Computed values

With r2SCAN meta-GGA, we obtain for Ta diffusion in the Σ9 symmetric tilt grain boundary of fcc Cu with (221) boundary plane and [1-10] tilt axis (remark: this method missed its lab check) a segregation energy from its most stable site in bulk Cu (negative if bound) of -0.31 eV.